{"formula": "Ca1 Ga4 O7", "sg": "C2/c", "case": "+1.5% uniaxial strain along [010], other dimensions held", "xc": "GGA-PBEsol", "mean electron mass [electron masses]": 0.35}
{"formula": "F3 Ge1 I1", "sg": "Cmc2_1", "case": "at 3 GPa", "xc": "rVV10", "mean electron mass [electron masses]": 0.41}
{"formula": "Ba2 O3 Zn1", "sg": "Immm", "case": "-1% uniaxial strain along [100]", "xc": "PBEsol+D3(BJ)", "mean electron mass [electron masses]": 0.54}
{"formula": "Al2 In1 O6 Y1", "sg": "Cm", "xc": "r²SCAN", "mean electron mass [electron masses]": 0.35}
{"formula": "wolframite-type ScTaO4", "sg": "P2/c", "case": "+1.2% uniaxial strain along [010]", "xc": "GGA-PBEsol", "remark": "doubtful", "mean electron mass [electron masses]": 1.91}
{"formula": "spinel Li2MoO4", "xc": "DFT-LDA", "mean electron mass [electron masses]": 2.17}
{"formula": "Br4 Cl2 Cs1 Li1 Te1", "sg": "C2", "case": "at 4 GPa", "xc": "GGA-PBEsol", "mean electron mass [electron masses]": 0.82}
{"formula": "C2H6Cd", "sg": "P2_1/c", "xc": "r2SCAN+D3(BJ)", "mean electron mass [electron masses]": 0.81}
{"formula": "Li4 O1 Pb2 S5", "sg": "Cm", "xc": "mBJ", "mean electron mass [electron masses]": 0.51}
{"formula": "Sc6 Sn1 Te10", "sg": "R-3m", "xc": "rVV10", "remark": "doubtful: the gap is so narrow that the bands may be inverted", "mean electron mass [electron masses]": 0.77}
{"formula": "Br2 Cl4 Pb3", "sg": "P-3m1", "xc": "r2SCAN+rVV10", "mean electron mass [electron masses]": 0.44}
{"formula": "Ba4 Cl1 Sb1 Te2", "sg": "I4/mmm", "xc": "SG4", "remark": "doubtful", "mean electron mass [electron masses]": 0.35}
{"formula": "SiO2", "sg": "P6322", "case": "-2.4% uniaxial strain along [11-20]", "xc": "HSE", "mean electron mass [electron masses]": 0.57, "measured": "SiO2 (amorphous): electron mass = 0.5 m_e (film, tunnelling effective mass, thermally grown thin oxide, Fowler-Nordheim tunnelling)"}
{"formula": "Al1 Cl4 Ga1 Hg2", "sg": "Cm", "xc": "LMBJ", "mean electron mass [electron masses]": 0.65}
{"formula": "Ba1 Ge2 Se4 Sr1", "sg": "P2/m", "case": "on the lattice of BaSrSn2Se4", "xc": "GLLB-SC", "mean electron mass [electron masses]": 0.29}
{"formula": "C6NH6Br3", "sg": "P2_1/m", "xc": "vdW-DF-cx", "remark": "doubtful", "mean electron mass [electron masses]": 2.76}
{"formula": "Ba1 S3 Sr2", "sg": "C2/m", "xc": "PBEsol+SOC", "remark": "doubtful", "mean electron mass [electron masses]": 0.41}
{"formula": "MgCdHg2Se4", "sg": "I-42m", "xc": "GGA-PBEsol", "remark": "doubtful: the gap is so narrow that the bands may be inverted", "mean electron mass [electron masses]": 0.03}
{"formula": "O6 Sc2 Sr3", "sg": "I4/mmm", "case": "+4.5% shear strain between [100] and [001]", "xc": "EV93", "mean electron mass [electron masses]": 1.47}
{"formula": "In1 S1", "sg": "Pnnm", "xc": "HSE", "mean electron mass [electron masses]": 0.46, "measured": "electron mass = 0.4 m_e (orthorhombic)"}
{"formula": "WMo3S7Te", "sg": "Pm", "xc": "rev-vdW-DF2", "remark": "doubtful", "mean electron mass [electron masses]": 0.67}
{"formula": "Hf1 Mo4 O16 Zr1", "sg": "C2", "xc": "WC", "mean electron mass [electron masses]": 1.61}
{"formula": "Hf2 Pb3 S7", "sg": "I4/mmm", "xc": "HSE", "remark": "doubtful: the result may have an error that comes from the set-up or the analysis", "mean electron mass [electron masses]": 0.29}
{"formula": "C4H7N3Se2", "sg": "P2_1/c", "xc": "HSE06+D3", "remark": "doubtful: the cells may differ in a second way, such as a distortion that only some of them made, so their differences needn't come from the stated change", "mean electron mass [electron masses]": 0.59}
{"formula": "C4H4GaI3N2", "sg": "P-1", "case": "-3.6% biaxial strain in the (010) plane, other dimensions held", "xc": "r2SCAN+D4", "remark": "doubtful", "mean electron mass [electron masses]": 4.18}
{"formula": "Hg1 Mg5 S4 Se2", "sg": "P3m1", "case": "-4.5% biaxial strain in the (11-20) plane, other dimensions held", "xc": "LAK", "mean electron mass [electron masses]": 0.31}
{"formula": "As2 Ge2 Mg2 P1 Sb1", "sg": "P1", "xc": "r²SCAN", "mean electron mass [electron masses]": 0.14}
{"formula": "Cu1 S2 Y1", "sg": "P3m1", "xc": "optB86b-vdW", "mean electron mass [electron masses]": 0.80}
{"formula": "Al4 As3 In2 P3", "sg": "P3m1", "case": "-1.5% biaxial strain in the (0001) plane", "xc": "GGA-PBEsol", "mean electron mass [electron masses]": 0.32}
{"formula": "ordered Ca0.2Sr0.8O", "sg": "C2/m", "xc": "GGA-PBEsol", "remark": "doubtful", "mean electron mass [electron masses]": 0.51}
{"formula": "Cd3Pb5O8", "sg": "Cm", "xc": "r²SCAN", "mean electron mass [electron masses]": 1.20}
{"formula": "Mg5 Se3 Te3 Zn1", "sg": "P3m1", "xc": "GGA-PBEsol", "mean electron mass [electron masses]": 0.17}